Er3Pd4Al4 (space group Immm) was studied in r²SCAN, where its ρ equals 8.38 g/cc, its energy relative to competing phases equals 32 meV per atom and its DOS(EF) equals 0.63 per eV per atom. Within HSE06+D3, CdBe4Te5 (space group I-4m2) is found to have an average volume per atom of 23 A^3/atom. Within HSE06+D3, ZnGaPS (space group R3m) is found to have a theoretical bandgap of 0.0 eV. Within r²SCAN, Sr2LaFe3O9 (space group P-3m1) is found to have a net magnetization of 0.0 Bohr magnetons per atom. Within r²SCAN, CuPtAsSe2 (space group Cmc21) is found to have a ρ of 8.38 g/cc, an energy relative to competing phases of -15 meV per atom, an E_coh per atom of 3.91 eV atom⁻¹ and a DOS(EF) of 0.10 per eV per atom. Within r²SCAN, Cu2HgSiTe3S (space group Cm) is found to have a heat of formation of -0.2 eV atom⁻¹. NbW5 (space group Cmmm) was studied in RPBE, where its oxygen adsorption energy calculated with the RPBE functional equals -1.69 eV and its carbon adsorption energy calculated with the RPBE functional equals 0.74 eV. Zr4PdCu3 (space group Pmm2) was studied in r²SCAN, where its ρ equals 7.67 g/cc, its energy relative to competing phases equals 41 meV per atom, its E_coh per atom equals 5.08 eV atom⁻¹ and its DOS(EF) equals 0.73 per eV per atom. α-gallium germanium telluride was studied in r²SCAN+D4, where its net magnetization equals 0.0 Bohr magnetons per atom. ScCu4In (space group F-43m) was studied in RPBE (remark: −0.33 eV and −0.63 eV on other faces), where its hydrogen adsorption energy calculated with the RPBE functional equals -0.55 eV. Ba15Hf16SnO48 (space group R3m) (no spin) was studied in r²SCAN0, where its ρ equals 8.36 g/cc. AgCu2SbSe4 (space group I-42m) was studied in HSE, where its theoretical bandgap equals 0.3 eV. Within r²SCAN+U, NiMnP2O7 (space group C2) is found to have a bulk modulus K of 137 GPa. Within HSEsol, Cs12Pb11GeBr24Cl12 (space group Cm) is found to have a heat of formation of -1.5 eV atom⁻¹. Within r²SCAN+rVV10, Cs2Pd3Se4 (space group Fmmm) is found to have an average volume per atom of 28 A^3/atom. the Pb3Bi2Te6 (0001) surface (space group R-3m) was studied in HSE06, as a correction to r²SCAN+rVV10, where its ionisation energy calculated with HSE06 equals 5.29 eV and its HSE06 electron affinity equals 4.29 eV.